crystal; system; method; remark; result
amorphous 1:4:1 indium-gallium-zinc oxide; O atom (bonded to 2 In and 2 Ga at 1.89 to 2.47 Å), defect-free quenched configuration #4; DFT (r2SCAN); "such values missed their lab check; a learned potential made the glass"; "quadrupole coupling C_Q of ¹⁷O 1.78 MHz; field-gradient asymmetry η 0.41"
non-crystalline In-Ga oxide of metal composition In:Ga = 1:2; "O atom (bonded to 2 In and 2 Ga; to 2 In and 1 Ga without the defect; 3.77 Å from the defect) at an O vacancy (charge +2; the missing O was bonded to 3 In and 1 Ga; nearest metals In at 2.3 Å, In at 2.3 Å, Ga at 2.5 Å, In at 2.9 Å and Ga at 3.6 Å)"; HSE06 on r2SCAN geometries; "such values missed their lab check; a learned potential made the glass; includes a lasting rearrangement of the glass"; quadrupole coupling C_Q of ¹⁷O 3.14 MHz
amorphous In-Ga-Zn oxide (In:Ga:Zn = 5:1:6); "O atom (bonded to 1 In and 3 Zn; 3.89 Å from the defect) at an O vacancy holding one H (charge -1; as H on metal; the missing O was bonded to 4 In; nearest metals In at 1.5 Å, In at 2.1 Å, In at 2.2 Å, In at 2.5 Å and Zn at 3.7 Å)"; HSE06 on r2SCAN geometries; "such values missed their lab check; a learned potential made the glass; it may ionize in a larger cell; metals trap two of the electrons, and in HSE06 such forms are almost never as stable as charge +1"; quadrupole coupling C_Q of ¹⁷O -2.03 MHz
amorphous 1:3:6 indium-gallium-zinc oxide; "O atom (bonded to 2 Ga and 1 Zn; 3.25 Å from the defect) at an O vacancy (charge 0; the missing O was bonded to 1 Ga and 3 Zn; nearest metals Zn at 1.5 Å, Ga at 2.2 Å, Zn at 2.4 Å, Zn at 2.6 Å and Ga at 3.1 Å)"; DFT (r2SCAN); "such values missed their lab check; a learned potential made the glass; it may ionize in a larger cell"; "quadrupole coupling C_Q of ¹⁷O 6.07 MHz; field-gradient asymmetry η 0.12"
non-crystalline In-Zn oxide of metal composition In:Zn = 2:1; "O atom (bonded to 2 In and 2 Zn; 3.16 Å from the defect) at interstitial H (charge -1; as H on metal; nearest metals Zn at 1.7 Å, In at 1.9 Å, Zn at 2.8 Å, Zn at 3.0 Å and Zn at 3.4 Å)"; HSE06 on r2SCAN geometries; "such values missed their lab check; a learned potential made the glass; usually not the lowest form at this charge; includes a lasting rearrangement of the glass"; quadrupole coupling C_Q of ¹⁷O -1.92 MHz
amorphous In-Ga-Zn oxide (In:Ga:Zn = 3:2:1); "O atom (bonded to 2 In and 1 Zn; to 2 In, 1 Ga and 1 Zn without the defect; 3.43 Å from the defect) at interstitial H (charge -1; as H on metal; nearest metals Ga at 1.6 Å, In at 2.3 Å, Zn at 2.7 Å, In at 2.8 Å and In at 3.3 Å)"; HSE06 on r2SCAN geometries; "such values missed their lab check; a learned potential made the glass; usually not the lowest form at this charge"; quadrupole coupling C_Q of ¹⁷O 3.64 MHz
non-crystalline In-Ga oxide of metal composition In:Ga = 1:5; O atom (bonded to 3 Ga at 1.91 to 1.94 Å), defect-free quenched configuration #8; HSE06 on r2SCAN geometries; "such values missed their lab check; a learned potential made the glass"; quadrupole coupling C_Q of ¹⁷O 4.48 MHz
non-crystalline Ga-Zn oxide of metal composition Ga:Zn = 1:2; O atom (bonded to 4 Zn at 1.95 to 2.00 Å), defect-free quenched configuration #6; DFT (r2SCAN); "such values missed their lab check; a learned potential made the glass"; "quadrupole coupling C_Q of ¹⁷O -0.87 MHz; field-gradient asymmetry η 0.80"
non-crystalline In-Ga oxide of metal composition In:Ga = 2:1; O atom (bonded to 3 In and 1 Ga at 2.09 to 2.29 Å), defect-free quenched configuration #4; HSE06 on r2SCAN geometries; "such values missed their lab check; a learned potential made the glass"; quadrupole coupling C_Q of ¹⁷O 2.89 MHz
amorphous Ga-Zn oxide (Ga:Zn = 1:5); "O atom (bonded to 4 Zn; 3.49 Å from the defect) at an O vacancy (charge +2; the missing O was bonded to 4 Zn; nearest metals Zn at 2.1 Å, Zn at 2.6 Å, Zn at 2.7 Å, Zn at 2.8 Å and Zn at 3.4 Å)"; LAK on r2SCAN geometries; "such values missed their lab check; a learned potential made the glass; the sign means little, as η is near 1"; quadrupole coupling C_Q of ¹⁷O -1.25 MHz
non-crystalline Ga-Zn oxide of metal composition Ga:Zn = 1:1; "O atom (bonded to 2 Ga and 1 Zn; 2.57 Å from the defect) at an O vacancy with one H 4.0 Å away (charge -1; as H on metal; the missing O was bonded to 2 Ga and 2 Zn; the metals nearest to the vacant site are Ga at 1.3 Å, Zn at 1.8 Å, Zn at 2.1 Å, Zn at 3.2 Å and Zn at 3.4 Å)"; HSE06 on r2SCAN geometries; "such values missed their lab check; a learned potential made the glass; metals trap two of the electrons"; quadrupole coupling C_Q of ¹⁷O 4.48 MHz
amorphous 2:3:1 indium-gallium-zinc oxide; "O atom (bonded to 1 In and 2 Ga; 2.85 Å from the defect) at an O vacancy with one H 2.5 Å away (charge -1; as H on metal; the missing O was bonded to 2 Ga and 1 Zn; the metals nearest to the vacant site are Ga at 1.4 Å, Zn at 1.6 Å, Ga at 2.9 Å, Ga at 3.4 Å and Zn at 3.4 Å)"; DFT (r2SCAN); "such values missed their lab check; a learned potential made the glass; metals trap two of the electrons, and in HSE06 such forms are almost never as stable as charge +1"; "quadrupole coupling C_Q of ¹⁷O 3.77 MHz; field-gradient asymmetry η 0.32"
non-crystalline Ga-Zn oxide of metal composition Ga:Zn = 5:1; "O atom (bonded to 2 Ga and 2 Zn; 2.96 Å from the defect) at an O vacancy (charge +2; the missing O was bonded to 3 Ga; nearest metals Ga at 2.0 Å, Ga at 2.2 Å, Ga at 2.2 Å, Ga at 3.1 Å and Ga at 3.6 Å)"; LAK on r2SCAN geometries; "such values missed their lab check; a learned potential made the glass; the sign means little, as η is near 1"; quadrupole coupling C_Q of ¹⁷O 3.42 MHz
InGaZnO₄ (amorphous, low density, 5.24 g/cm³); "O atom (bonded to 1 In, 2 Ga and 1 Zn; to 2 Ga and 1 Zn without the defect; 3.17 Å from the defect) at an O vacancy holding one H (charge -1; as H on metal; the missing O was bonded to 2 In and 1 Zn; nearest metals In at 1.5 Å, In at 1.8 Å, Zn at 2.1 Å, Ga at 3.3 Å and Zn at 3.5 Å)"; DFT (r2SCAN); "such values missed their lab check; a learned potential made the glass; it may ionize in a larger cell; metals trap two of the electrons, and in HSE06 such forms are almost never as stable as charge +1"; "quadrupole coupling C_Q of ¹⁷O 3.75 MHz; field-gradient asymmetry η 0.61"
non-crystalline In-Zn oxide of metal composition In:Zn = 5:1; "O atom (bonded to 3 In and 1 Zn; 3.39 Å from the defect) at an O vacancy (charge +2; the missing O was bonded to 3 In; nearest metals In at 2.5 Å, In at 2.6 Å, In at 2.6 Å, In at 3.4 Å and In at 3.4 Å)"; DFT (r2SCAN); "such values missed their lab check; a learned potential made the glass"; "quadrupole coupling C_Q of ¹⁷O 2.53 MHz; field-gradient asymmetry η 0.50"
am-In₂O₃; "O atom (bonded to 4 In; 3.55 Å from the defect) at interstitial H (charge -1; as a hydroxyl; nearest metals In at 2.3 Å, In at 2.7 Å, In at 2.7 Å, In at 2.8 Å and In at 3.1 Å)"; DFT (r2SCAN); "such values missed their lab check; a learned potential made the glass; it may ionize in a larger cell; metals trap two of the electrons, and in HSE06 such forms are almost never as stable as charge +1; includes a lasting rearrangement of the glass"; "quadrupole coupling C_Q of ¹⁷O -2.47 MHz; field-gradient asymmetry η 0.45"
amorphous In-Ga-Zn oxide (In:Ga:Zn = 1:2:1); "O atom (bonded to 1 In, 2 Ga and 1 Zn; 2.85 Å from the defect) at an O vacancy holding one H (charge +1; as H on metal; the missing O was bonded to 1 In, 1 Ga and 1 Zn; nearest metals Zn at 2.0 Å, Ga at 2.0 Å, In at 2.9 Å, Ga at 3.1 Å and Ga at 3.2 Å)"; HSE06 on r2SCAN geometries; "such values missed their lab check; a learned potential made the glass"; quadrupole coupling C_Q of ¹⁷O 2.61 MHz